Calculated properties

GGA-PBEsol predicts that PbSn4Se5 in C2/m, no. 12 ((001) in-plane biaxial strain of +2.4%) has an E(ε) − E(0) of 9.524 meV atom⁻¹ and a mean in-plane normal stress in the tension-positive convention of 2.337 GPa.

r²SCAN predicts that Sr2Nb2O7 in Cmc21 (-4.5% biaxial strain in the (001) plane) has an E(ε) − E(0) of 33.68 meV atom⁻¹, a mean in-plane normal stress in the tension-positive convention of -8.407 GPa and a hole eff. mass (directional harmonic avg.) of 2.989 m_e.

PET-OMat-S+D3(BJ) (machine-learned potential) predicts that ZrTi2Pt3Si3 in P3m1, no. 156 ((0001) in-plane biaxial strain of +1%) has an E(ε) − E(0) of 3.304 meV atom⁻¹ and a mean in-plane normal stress in the tension-positive convention of 3.012 GPa.

PET-OMat-S (machine-learned potential) gives In2AlSe4 in I-4, no. 82 ((001) in-plane biaxial strain of +1.5%) an E(ε) − E(0) of 1.192 meV atom⁻¹ and a mean in-plane normal stress in the tension-positive convention of 0.392 GPa.

GGA-PBEsol predicts that ordered AlP0.2Sb0.8 in R3m, no. 160 (ε_biax = +1.5% in the (0001) plane, all other strains zero) has an E(ε) − E(0) of 5.058 meV atom⁻¹ and a mean in-plane normal stress in the tension-positive convention of 1.949 GPa.

SevenNet-l3i5 (machine-learned potential) gives TaNb6Co6 in R-3m, no. 166 ((10-10) in-plane biaxial strain of +1.5%) an E(ε) − E(0) of 5.090 meV atom⁻¹ and a mean in-plane normal stress in the tension-positive convention of 3.733 GPa.

SevenNet-l3i5 (machine-learned potential) predicts that Ni2CoCuIn2 in P3m1, no. 156 ((0001) in-plane biaxial strain of -1.5%) has an E(ε) − E(0) of 5.065 meV atom⁻¹ and a mean in-plane normal stress in the tension-positive convention of -3.881 GPa.

PET-OMat-S+D3(BJ) (machine-learned potential) predicts that RbLiSe in P4/nmm (+2.4% uniaxial strain along [100]) has an E(ε) − E(0) of 1.678 meV atom⁻¹ and a uniaxial stress σ (positive in tension) of 0.882 GPa.

r²SCAN+D3(BJ) gives HfPt2Se4Te2 in Cm, no. 8 ((001) in-plane biaxial strain of +1%) an E(ε) − E(0) of 1.845 meV atom⁻¹ and a mean in-plane normal stress in the tension-positive convention of 1.243 GPa.

SevenNet-l3i5 (machine-learned potential) gives NaInO2 in R-3m (-0.8% uniaxial strain along [1-100]) an E(ε) − E(0) of 0.429 meV atom⁻¹ and a uniaxial stress σ (positive in tension) of -1.331 GPa.

MACE-MPA-0 (machine-learned potential) predicts that Ba3Sn2O7 in Cmmm, no. 65 ((100) in-plane biaxial strain of -0.8%) has an E(ε) − E(0) of 0.787 meV atom⁻¹ and a mean in-plane normal stress in the tension-positive convention of -0.982 GPa.

r²SCAN predicts that CaCu6As2 in P4/mmm, no. 123 (shear strain of +1.12% between the [110] and [001] directions) (remark: doubtful: the k-mesh, or the interpolation on it, may be too coarse) has an E(ε) − E(0) of 0.006 meV atom⁻¹ and a shear stress of 0.090 GPa.